Computed values

r2SCAN+rVV10 run on wurtzite Al0.67Sc0.33N(0001) film sandwiched between two Mo(110) electrodes under short-circuit boundary conditions, 8 cation planes thick, ordered alloy with zigzag chains of the rarer cation, at -1% biaxial strain, bcc Mo strained to fit the film, abrupt single-domain model (remark: not checked against measurements) finished: mean out-of-plane polar cation-anion offset in the bulk = 0.54 Å
r2SCAN+rVV10 run on shorted metal-ferroelectric-metal structure of Pca2_1 Hf0.5Zr0.5O2(001) with Ti-terminated TiN(111) as top and bottom electrodes, 8 cation planes thick, ordered alloy, rock-salt TiN strained to fit the film, single domain, polarization counted from cubic fluorite, with Ga in place of all the outermost cations and 1/2 O removed for each outermost cation at its top interface, polarized toward the top interface (remark: not checked against measurements) finished: mean out-of-plane polar cation-anion offset in the bulk = 0.29 Å
r2SCAN+rVV10 run on wurtzite Al0.86B0.14N(0001) film sandwiched between two Cu(111) electrodes under short-circuit boundary conditions, single-domain film of 8 cation layers, minority cations ordered in zigzag chains, sharp interfaces, fcc Cu electrodes strained to the film lattice (remark: not checked against measurements) finished: mean out-of-plane polar cation-anion offset in the bulk = 0.56 Å
r2SCAN+rVV10 run on tetragonal (P4mm) PbZr0.5Ti0.5O3(001) sandwiched between short-circuited Cu(001) electrodes, 16 cation planes thick, ending in (Zr,Ti)O2 below and PbO above, ordered alloy, fcc Cu strained to fit the film, single domain, polarized away from the top interface (remark: not checked against measurements) finished: mean out-of-plane polar cation-anion offset in the bulk = 0.42 Å